Calculated properties

crystal & symmetry & system & theory & remark & result \\
\hline
Ir$_{5}$Au & P4/mmm, No. 123 & - & HSE06 & - & electronic density of states near the Fermi level (within about 0.2 eV) 0.688 states/eV per atom \\
NiCu$_{6}$Ge & P$\bar{6}$m2, No. 187 & - & PBEsol & - & electronic density of states near the Fermi level (within about 0.2 eV) 0.353 states/eV per atom \\
MgYCu$_{2}$ & Fm$\bar{3}$m, No. 225 & - & PBEsol & - & electronic density of states near the Fermi level (within about 0.2 eV) 0.793 states/eV per atom; Fermi-surface average of v$_{F}$ 4.482 10⁵ m/s; G$_{H}$ 24.97 GPa; aggregate Young's modulus Y (VRH) 67.68 GPa; elastic constant C$_{11}$ 110.5 GPa; elastic constant C$_{12}$ 61.54 GPa \\
TiSnS$_{2}$Se$_{2}$ & C2/m, No. 12 & (100) biaxial strain, ε$_{∥}$ = +1.6%, ε$_{⊥}$ = 0 & r2SCAN+rVV10 & - & electronic density of states near the Fermi level (within about 0.2 eV) 0.203 states/eV per atom; total energy per atom referenced to zero strain 5.263 meV per atom; mean in-plane stress σ$_{∥}$ (positive = tensile) 2.192 GPa \\
ScTa2Ga4 & I4/mmm & +1.5% biaxial strain in the (001) plane & HSE06 & - & electronic density of states near the Fermi level (within about 0.2 eV) 0.299 states/eV per atom; total energy per atom referenced to zero strain 7.021 meV per atom; mean in-plane stress σ$_{∥}$ (positive = tensile) 4.253 GPa \\
CaYLi2In2 & P-3m1 & - & LDA & - & electronic density of states near the Fermi level (within about 0.2 eV) 0.692 states/eV per atom \\
Co$_{4}$Ga$_{3}$Sn & R$\bar{3}$m, No. 166 & - & LDA & - & electronic density of states near the Fermi level (within about 0.2 eV) 0.650 states/eV per atom; spin polarization around the Fermi energy 19.55 %; largest on-site spin moment 0.463 Bohr magnetons \\
MgIn$_{2}$ & I4/mmm, No. 139 & - & r2SCAN & - & electronic density of states near the Fermi level (within about 0.2 eV) 0.383 states/eV per atom; Fermi-surface average of v$_{F}$ 12.13 10⁵ m/s; elastic constant C$_{11}$ 62.21 GPa; elastic constant C$_{12}$ 34.97 GPa; elastic constant C$_{13}$ 35.02 GPa; elastic constant C$_{33}$ 72.22 GPa \\
Pd$_{7}$Al & I4/mmm, No. 139 & - & SCAN+rVV10 & - & electronic density of states near the Fermi level (within about 0.2 eV) 1.052 states/eV per atom \\
FeRuPt$_{4}$Ni$_{4}$ & P4mm, No. 99 & - & WC & - & electronic density of states near the Fermi level (within about 0.2 eV) 1.421 states/eV per atom; spin polarization around the Fermi energy -40.29 %; largest on-site spin moment 2.816 Bohr magnetons \\
Pt$_{3}$Ag$_{5}$ & Cmmm, No. 65 & under +6.75% shear between [100] and [010] & LDA & - & electronic density of states near the Fermi level (within about 0.2 eV) 0.483 states/eV per atom \\
V$_{2}$RhPt & Cmmm, No. 65 & - & TPSS & - & electronic density of states near the Fermi level (within about 0.2 eV) 0.901 states/eV per atom; Fermi-surface average of v$_{F}$ 4.066 10⁵ m/s \\
PtPdZnGa & P4mm, No. 99 & using the PtPdAgGa cell parameters & vdW-DF2 & - & electronic density of states near the Fermi level (within about 0.2 eV) 0.427 states/eV per atom; Fermi-surface average of v$_{F}$ 5.819 10⁵ m/s \\
AgPd$_{2}$Zn & Fm$\bar{3}$m, No. 225 & - & rMS-RPBEl & - & electronic density of states near the Fermi level (within about 0.2 eV) 0.194 states/eV per atom \\
A15 V$_{3}$Pd & - & under +3.6% shear between [110] and [001] & vdW-DF2 & - & electronic density of states near the Fermi level (within about 0.2 eV) 1.624 states/eV per atom \\
WFe2Ni & P4/mmm & - & r2SCAN & - & electronic density of states near the Fermi level (within about 0.2 eV) 0.516 states/eV per atom; Fermi-surface average of v$_{F}$ 3.676 10⁵ m/s; spin polarization around the Fermi energy -40.68 %; G$_{H}$ 93.29 GPa; aggregate Young's modulus Y (VRH) 246.9 GPa; elastic constant C$_{11}$ 298.9 GPa \\
YbMn$_{2}$Sn$_{2}$ & I4/mmm, No. 139 & using the YbMn$_{2}$Ge$_{2}$ cell parameters & PBEsol & 4f moments left out & electronic density of states near the Fermi level (within about 0.2 eV) 0.613 states/eV per atom; spin polarization around the Fermi energy -16.02 %; largest on-site spin moment 1.978 Bohr magnetons \\
Ni3AgSn3 & Cm & - & r2SCAN & - & electronic density of states near the Fermi level (within about 0.2 eV) 0.492 states/eV per atom \\
Y$_{2}$Cu$_{2}$Te & P$\bar{6}$m2, No. 187 & - & MS2 & - & electronic density of states near the Fermi level (within about 0.2 eV) 0.603 states/eV per atom \\
FeGe2SeTe2 & Immm & - & PBEsol & not the ground state & electronic density of states near the Fermi level (within about 0.2 eV) 0.963 states/eV per atom; spin polarization around the Fermi energy -66.89 %; largest on-site spin moment 2.966 Bohr magnetons \\
Zr$_{2}$Au$_{2}$C & R$\bar{3}$m, No. 166 & using the Ti$_{2}$Au$_{2}$C cell parameters & r2SCAN & - & electronic density of states near the Fermi level (within about 0.2 eV) 0.360 states/eV per atom; G$_{H}$ 85.14 GPa; aggregate Young's modulus Y (VRH) 231.2 GPa; elastic constant C$_{11}$ 340.9 GPa; elastic constant C$_{12}$ 187.5 GPa; elastic constant C$_{13}$ 242.0 GPa \\
V$_{5}$S$_{4}$ & I4/m, No. 87 & +0.5% [001] uniaxial strain & vdW-DF2 & - & electronic density of states near the Fermi level (within about 0.2 eV) 0.672 states/eV per atom \\
CoCuAl & I4mm, No. 107 & +1.5% [100] uniaxial strain, lateral dimensions fixed & LDA & - & electronic density of states near the Fermi level (within about 0.2 eV) 0.496 states/eV per atom; Fermi-surface average of v$_{F}$ 3.819 10⁵ m/s \\
IrPd$_{2}$ & I4/mmm, No. 139 & using the CoPd$_{2}$ cell parameters & r2SCAN+SOC & - & electronic density of states near the Fermi level (within about 0.2 eV) 1.470 states/eV per atom \\